DFT results

Task: estimate the DFT (r2SCAN) result for F₆K₂Sr (space group P1̄).
Answer: field gradient Vzz (K) -0.98 ×10²¹ V/m², field gradient's asymmetry (K) 0.24, quadrupole coupling size (K) 1.42 MHz, highest NQR line (K) 0.718 MHz, field gradient Vzz (Sr) 7.76 ×10²¹ V/m² and field gradient's asymmetry (Sr) 0.49

Q: What does DFT (r2SCAN) give for GaPt₂Sc (space group P6₃/mmc)?
A: The field gradient Vzz (Sc) is -1.76 ×10²¹ V/m², the field gradient's asymmetry (Sc) is 0.00, the quadrupole coupling size (Sc) is 9.38 MHz, the highest NQR line (Sc) is 2.01 MHz, the field gradient Vzz (Ga) is 9.10 ×10²¹ V/m² and the field gradient's asymmetry (Ga) is 0.00.

Task: estimate the DFT (r2SCAN) result for PbSb2O6-type strontium metaantimonate (space group P3̄1m).
Answer: field gradient Vzz (Sr) -3.77 ×10²¹ V/m², field gradient's asymmetry (Sr) 0.00, quadrupole coupling size (Sr) 27.8 MHz, highest NQR line (Sr) 4.64 MHz, field gradient Vzz (Sb) 4.00 ×10²¹ V/m² and field gradient's asymmetry (Sb) 0.00

Task: estimate the r²SCAN+rVV10 result for Cr₃K₃Se₈Ta (space group R3̄m).
Answer: field gradient Vzz (K) -2.29 ×10²¹ V/m², field gradient's asymmetry (K) 0.62, quadrupole coupling size (K) 3.34 MHz, highest NQR line (K) 1.77 MHz, field gradient Vzz (Cr) -2.31 ×10²¹ V/m² and field gradient's asymmetry (Cr) 0.02

Task: estimate the DFT (r2SCAN) result for B₄GdRh₄ (space group P4₂/nmc).
Answer: field gradient Vzz (Gd) -11.7 ×10²¹ V/m², field gradient's asymmetry (Gd) 0.00, quadrupole coupling size (Gd) 359 MHz, highest NQR line (Gd) 179 MHz, field gradient Vzz (Rh) -2.98 ×10²¹ V/m² and field gradient's asymmetry (Rh) 0.56

Q: What does DFT (r2SCAN) give for Mg2Cu2Si (space group C2/c)?
A: The field gradient Vzz (Mg) is -0.64 ×10²¹ V/m², the field gradient's asymmetry (Mg) is 0.43, the quadrupole coupling size (Mg) is 3.08 MHz, the highest NQR line (Mg) is 0.894 MHz, the field gradient Vzz (Cu) is 4.55 ×10²¹ V/m² and the field gradient's asymmetry (Cu) is 0.55.

Task: estimate the DFT (r2SCAN) result for AlAu₇ (space group Fm3̄m).
Answer: field gradient Vzz (Al) 0.00 ×10²¹ V/m²

Task: estimate the r²SCAN+U result for La₂LiMoO₆ (space group P2₁/c).
Answer: field gradient Vzz (Li) 0.092 ×10²¹ V/m², field gradient's asymmetry (Li) 0.27, quadrupole coupling size (Li) 0.089 MHz, highest NQR line (Li) 0.045 MHz, field gradient Vzz (La) -11.4 ×10²¹ V/m² and field gradient's asymmetry (La) 0.19

Task: estimate the DFT (r2SCAN) result for ZnSbF5 (space group Cc).
Answer: field gradient Vzz (Zn) 3.94 ×10²¹ V/m², field gradient's asymmetry (Zn) 0.98, quadrupole coupling size (Zn) 11.6 MHz, highest NQR line (Zn) 3.08 MHz, field gradient Vzz (Sb) -26.3 ×10²¹ V/m² and field gradient's asymmetry (Sb) 0.13

Q: What does DFT (r2SCAN) give for Fe₄Mn (space group I4/m)?
A: The field gradient Vzz (Mn) is 0.73 ×10²¹ V/m², the field gradient's asymmetry (Mn) is 0.00, the quadrupole coupling size (Mn) is 5.84 MHz, the highest NQR line (Mn) is 1.75 MHz, the field gradient Vzz (Fe) is 1.77 ×10²¹ V/m² and the field gradient's asymmetry (Fe) is 0.43.

Q: What does DFT (r2SCAN) give for Na₈P₄Ti (space group Fd3̄m)?
A: The field gradient Vzz (Ti) is 0.00 ×10²¹ V/m², the field gradient Vzz (P) is -1.52 ×10²¹ V/m² and the field gradient's asymmetry (P) is 0.00.

Task: estimate the DFT (r2SCAN) result for Sc2SnO (space group Pnma).
Answer: field gradient Vzz (Sn) 21.5 ×10²¹ V/m², field gradient's asymmetry (Sn) 0.87, field gradient Vzz (O) -0.65 ×10²¹ V/m², field gradient's asymmetry (O) 0.37, quadrupole coupling size (O) 0.402 MHz and highest NQR line (O) 0.117 MHz